Simulation summary

Task: estimate the DD-PBE0 on HSE06 geometries result for the B_{C}-v_{C} associate in 4H-SiC (4H polytype, charge 0, spin 1/2, on the quasi-cubic site of C and the quasi-cubic site of C, about C1 symmetry, nucleus: Si with 3 C at 1.87 to 1.92 Å, 3.21 Å from the atom with the most spin) (remark: the isotropic part lacks core polarization).
Answer: A_iso(²⁹Si) -172 MHz and ²⁹Si anisotropic hyperfine parameter b (with A∥ = a + 2b) -19.4 MHz

Q: What does r2SCAN on HSE06 geometries give for the Au_{Si}-Oᵢ associate in Si (charge 0, spin 1/2, about Cs symmetry, nucleus: Si with 3 Si at 2.33 to 2.36 Å and 1 Au at 2.42 Å, with the most spin, mean of 2 alike) (remark: the isotropic part lacks core polarization)?
A: The A_iso(²⁹Si) is -86.2 MHz and the ²⁹Si anisotropic hyperfine parameter b (with A∥ = a + 2b) is -21.5 MHz.

Task: estimate the DD-PBE0 on HSE06 geometries result for the Ge_{Si}-v_{N} associate in beta-Si₃N₄ (space group P6₃/m) (charge -2, spin 1/2, on the N site with 3 Si at a mean 1.74 Å, about Cs symmetry, nucleus: Si with 4 N at 1.72 to 1.75 Å, 5.16 Å from the atom with the most spin, mean of 2 alike) (remark: the isotropic part lacks core polarization).
Answer: A_iso(²⁹Si) -4.94 MHz and ²⁹Si anisotropic hyperfine parameter b (with A∥ = a + 2b) -0.87 MHz

Q: What does r2SCAN on HSE06 geometries give for the C_{Si}-C_{Si} associate in α-quartz SiO₂ (charge +1, spin 1/2, about C1 symmetry, nucleus: Si with 4 O at 1.60 to 1.66 Å, 1.66 Å from the atom with the most spin) (remark: the isotropic part lacks core polarization)?
A: The A_iso(²⁹Si) is 42.5 MHz and the ²⁹Si anisotropic hyperfine parameter b (with A∥ = a + 2b) is -0.67 MHz.